DFT results

We ran ωB97M-V//ωB97X-D3(BJ) on gas-phase negative ion formation via e⁻ + WOF4 → WF4 + O⁻ (remark: not checked against measurements) and found that its thermochemical threshold at 0 K is 5.40 eV.
When the gas-phase dissociative ionization e⁻ + GeCl3(dmp) → GeCl2(dmp)⁺ + Cl + 2 e⁻ (dmp: 3-dimethylaminopropyl) is calculated with PBE0-D3(BJ)//ωB97X-D3(BJ) (remark: not checked against measurements), the thermochemical threshold at 0 K is 9.06 eV.
We ran CCSD(T)//ωB97X-D3(BJ) on dissociative ionization of gaseous AuF by electron impact to give Au + F⁺ + 2 e⁻ (remark: not checked against measurements) and found that its thermochemical threshold at 0 K is 20.32 eV.
We ran PBE0-D3(BJ)//ωB97X-D3(BJ) on gas-phase negative ion formation via e⁻ + CFBr2 → CBr2 + F⁻ (remark: not checked against measurements) and found that its thermochemical threshold at 0 K is 1.15 eV.
When the gas-phase dissociative ionization e⁻ + ZrCpH3 → ZrCpH2⁺ + H + 2 e⁻ is calculated with r2SCAN-D4//ωB97X-D3(BJ) (remark: not checked against measurements), the thermochemical threshold at 0 K is 9.30 eV.
We ran ωB97M-V//ωB97X-D3(BJ) on the gas-phase ion-pair formation e⁻ + SiHMe → SiH⁺ + CH3⁻ + e⁻ (remark: not checked against measurements) and found that its thermochemical threshold at 0 K is 10.87 eV.
When the gas-phase dissociative ionization e⁻ + Se(NMe2)(OH) → Se(NMe2)⁺ + OH + 2 e⁻ is calculated with ωB97M-V//ωB97X-D3(BJ) (remark: not checked against measurements), the thermochemical threshold at 0 K is 10.33 eV.
We ran PBE0-D3(BJ)//ωB97X-D3(BJ) on electron-induced dipolar dissociation (DD) of an isolated OsS molecule into Os⁺ and S⁻ (remark: not checked against measurements; includes a large, rough spin-orbit shift) and found that its thermochemical threshold at 0 K is 10.29 eV.
We ran r2SCAN-D4//ωB97X-D3(BJ) on the gas-phase dissociative electron attachment e⁻ + GeMe2(NMe2) → GeMe(NMe2)⁻ + CH3 (remark: not checked against measurements) and found that its thermochemical threshold at 0 K is 1.23 eV.
When the gas-phase dissociative electron attachment e⁻ + GeH3(tBu) → GeH2(tBu) + H⁻ is calculated with B2GP-PLYP-D3(BJ)//ωB97X-D3(BJ) (remark: not checked against measurements), the thermochemical threshold at 0 K is 3.01 eV.
When the gas-phase dissociative ionization e⁻ + Ru(allyl)I(CO)3 → Ru(allyl)(CO)3⁺ + I + 2 e⁻ is calculated with r2SCAN-D4//ωB97X-D3(BJ) (remark: not checked against measurements), the thermochemical threshold at 0 K is 9.27 eV.
We ran PBE0-D3(BJ)//ωB97X-D3(BJ) on e + Zn(O2CH) → Zn+ + O2CH- + e (ion-pair production, gas phase) (remark: not checked against measurements) and found that its thermochemical threshold at 0 K is 8.05 eV.
We ran PBE0-D3(BJ)//ωB97X-D3(BJ) on the appearance of F⁺ from gaseous TiF4(PH3) under electron impact (co-products: TiF3(PH3) + 2 e⁻) (remark: not checked against measurements) and found that its thermochemical threshold at 0 K is 22.77 eV.
We ran PBE0-D3(BJ)//ωB97X-D3(BJ) on the gas-phase dissociative ionization e⁻ + MnO2Cl → MnOCl⁺ (rearranged) + O + 2 e⁻ (remark: not checked against measurements; a ground state's spin is unsure) and found that its thermochemical threshold at 0 K is 13.25 eV.
When the gas-phase ion-pair formation e⁻ + AlH(NMe2) → Al(NMe2)⁺ + H⁻ + e⁻ is calculated with CCSD(T)//ωB97X-D3(BJ) (remark: not checked against measurements), the thermochemical threshold at 0 K is 8.95 eV.
We ran r2SCAN-D4//ωB97X-D3(BJ) on the gas-phase dissociative electron attachment e⁻ + BEt2Cl → BEtCl⁻ + C2H5 (remark: not checked against measurements) and found that its thermochemical threshold at 0 K is 3.50 eV.